Computed values

an N dangling bond (backed by two Ga and one Al) with added H near the interface of Al2O3 on Al0.25Ga0.75N(0001), 1.3 Å into the Al0.25Ga0.75N from interface 2, the N face, (000-1), of Al0.25Ga0.75N against Al2O3 / HISS (remark: one site in one model; shallow levels aren't counted; a lower structure may be missing) / defect charge q stable over the whole Al<sub>0.25</sub>Ga<sub>0.75</sub>N bandgap 0.00 e